- CaZnHf2N4 (P2/m): r2SCAN meta-GGA E_form -1.5 eV atom⁻¹
- Cu4SnTe4 (P-1, triclinic): r2SCAN+rVV10 E_form -0.1 eV atom⁻¹